Simulation summary

Calculations on the N_B–H_i complex in hexagonal BN (at the measured lattice, charge 0, spin 1/2, about Cs symmetry, nucleus: H with 1 N at 1.00 Å, part of the defect, 1.99 Å from the atom with the most spin) with PBEsol on HSE06 geometries yield an isotropic component of the ¹H hyperfine tensor of 6.39 MHz, an electron–nuclear dipolar coupling A_dip of ¹H (A∥ = A_iso + 2A_dip) of 5.69 MHz and a spin density integrated over the atom's Voronoi cell of 0.013 electrons. With r2SCAN on HSE06 geometries, we obtain for the La_Al–H_i complex in alpha-Al2O3 (R-3c, No. 167) (charge 0, spin 1/2, about C1 symmetry, nucleus: H with 2 Al at 1.90 to 2.02 Å, 6 O at 1.97 to 2.15 Å and 1 La at 2.82 Å, part of the defect and with the most spin) (remark: this charge is never the stable one) an isotropic component of the ¹H hyperfine tensor of 1429 MHz, an electron–nuclear dipolar coupling A_dip of ¹H (A∥ = A_iso + 2A_dip) of 7.40 MHz and a spin density integrated over the atom's Voronoi cell of 0.652 electrons.